Simulation summary

We ran r2SCAN+U on V$_2$Hf$_2$O$_9$ in Cmce (temperature: 300) and found that its lattice thermal conductivity in its best direction at 300 K by the Boltzmann equation in r2SCAN+U is 3.75 W/(m K), its mean lattice thermal conductivity with one isotope of each element at 300 K by the Boltzmann equation in r2SCAN+U is 3.33 W/(m K), its share of the heat-carrying phonons' scattering that is by four-phonon collisions at 300 K by the Boltzmann equation in r2SCAN+U is 16.1 %, its free path beyond which half of the heat is carried at 300 K by the Boltzmann equation in r2SCAN+U is 19.3 nm, its lattice thermal conductivity along a at 300 K by the Boltzmann equation in r2SCAN+U is 3.75 W/(m K) and its lattice thermal conductivity along b at 300 K by the Boltzmann equation in r2SCAN+U is 3.30 W/(m K).